DFT results

Mg in place of Al paired with O in place of N at the 180° domain wall on (11-20) in wurtzite AlN, the armchair inversion boundary, charge 0, defect at (0.333, 0.667, 0) and (0.333, 0.667, -0.5) of the non-polar parent's cell, one defect per 107 Å² of wall, wall moving held flat
functional: r2SCAN+rVV10
remark: not checked against measurements
migration barrier for the domain-wall step through the defect, easier direction: 1.621 eV
migration barrier for the domain-wall step through the defect, harder direction: 1.910 eV
highest overall energy barrier for domain-wall motion past the defect in the easier direction: 2.122 eV
overall barrier to wall passage through the defect, higher-barrier direction: 2.629 eV
ΔE‡ for motion of the undefected domain wall, same area of wall: 2.042 eV

bismuth substituting for lead at the 180-degree domain wall on (100) in tetragonal PbTiO3, under SrTiO3 epitaxial constraint on a and b, charge state +1, defect at (0, 0, 0) in paraelectric-cell coordinates, wall area per defect 65 Å², wall advancing as a flat plane
functional: r2SCAN+rVV10
remark: not checked against measurements; uncorrected for its images' field, which can attract the wall
migration barrier for the domain-wall step through the defect, easier direction: 0.205 eV
migration barrier for the domain-wall step through the defect, harder direction: 0.469 eV

Mn in place of Al at the 180° domain wall on (10-10) in wurtzite AlN, the zigzag inversion boundary IDB*, charge -1, one defect per 93 Å² of wall, wall moving held flat
functional: LDA on r2SCAN+rVV10 geometries
remark: not checked against measurements; uncorrected for its images' field, which can attract the wall
migration barrier for the domain-wall step through the defect, easier direction: 2.861 eV
migration barrier for the domain-wall step through the defect, harder direction: 3.083 eV
highest overall energy barrier for domain-wall motion past the defect in the easier direction: 3.109 eV
overall barrier to wall passage through the defect, higher-barrier direction: 3.118 eV

aluminum substituting for titanium at the 180-degree domain wall on (100) in tetragonal BaTiO3, under SrTiO3 epitaxial constraint on a and b, charge state -1, defect at (0.5, 0.5, 0.5) in paraelectric-cell coordinates, wall area per defect 65 Å², wall advancing as a flat plane
functional: LDA on r2SCAN+rVV10 geometries
remark: not checked against measurements; uncorrected for its images' field, which can attract the wall; may not be converged with the cell's length
migration barrier for the domain-wall step through the defect, easier direction: 0.216 eV
migration barrier for the domain-wall step through the defect, harder direction: 0.216 eV
highest overall energy barrier for domain-wall motion past the defect in the easier direction: 0.361 eV
overall barrier to wall passage through the defect, higher-barrier direction: 0.362 eV

Ta on the Hf sublattice at the 180° domain boundary on (010) in polar orthorhombic Hf0.5Zr0.5O2 (Pca2_1, No. 29), tetragonal pattern preserved, polar layers aligned, layered cation ordering alternating along c, charge state +1, defect at (0, 0, 0) in the nonpolar parent cell, one defect per 53 Å² of wall area, wall motion with O remaining inside its cation tetrahedron
functional: HSE06 on r2SCAN+rVV10 geometries
remark: not checked against measurements; uncorrected for its images' field, which can attract the wall
migration barrier for the domain-wall step through the defect, easier direction: 0.300 eV
migration barrier for the domain-wall step through the defect, harder direction: 0.355 eV
highest overall energy barrier for domain-wall motion past the defect in the easier direction: 0.337 eV
overall barrier to wall passage through the defect, higher-barrier direction: 0.355 eV

Nb-site Sn at the (11-20) 180° domain boundary in R3c LiNbO3, wall of Y type, charge -1, defect at (0, 0, 0) in the non-polar parent phase's rhombohedral cell, coverage of one defect per 82 Å² of wall
functional: r2SCAN+rVV10
remark: not checked against measurements; uncorrected for its images' field, which can attract the wall
migration barrier for the domain-wall step through the defect, easier direction: 0.138 eV
migration barrier for the domain-wall step through the defect, harder direction: 0.138 eV
highest overall energy barrier for domain-wall motion past the defect in the easier direction: 0.355 eV
overall barrier to wall passage through the defect, higher-barrier direction: 0.355 eV

O-site N at the (11-20) 180° domain boundary in R3c LiNbO3, wall of Y type, charge -1, defect at (0.625, 0.875, 0.25) in the non-polar parent phase's rhombohedral cell, coverage of one defect per 82 Å² of wall
functional: HSE06 on r2SCAN+rVV10 geometries
remark: not checked against measurements; uncorrected for its images' field, which can attract the wall
migration barrier for the domain-wall step through the defect, easier direction: 0.101 eV
migration barrier for the domain-wall step through the defect, harder direction: 0.222 eV
highest overall energy barrier for domain-wall motion past the defect in the easier direction: 0.219 eV
overall barrier to wall passage through the defect, higher-barrier direction: 0.253 eV

Ge substituting for Al at the 180° domain wall on (11-20) in wurtzite AlN, armchair inversion domain wall, charge state q = +1, areal defect density 1/(107 Å²), flat-wall motion
functional: r2SCAN on r2SCAN+rVV10 geometries
remark: not checked against measurements; uncorrected for its images' field, which can attract the wall
migration barrier for the domain-wall step through the defect, easier direction: 2.273 eV
migration barrier for the domain-wall step through the defect, harder direction: 2.273 eV
highest overall energy barrier for domain-wall motion past the defect in the easier direction: 2.354 eV
overall barrier to wall passage through the defect, higher-barrier direction: 2.355 eV